{"compound": "nitrogen substituting for oxygen in amorphous InGaZnO4 with a low density of 4.75 g/cm³", "system": "O site, d(Ga–O) = 1.83, 1.85 Å and d(Zn–O) = 1.90 Å in the defect-free cell", "method": "HSE06", "remark": "a learned potential made the glass; not checked against measurements, and a related check on crystals missed; the RPA puts such levels lower in energy; one site in one model; includes a lasting rearrangement of the glass", "(+/-) defect level below the bottom of the conduction band [eV]": 0.89}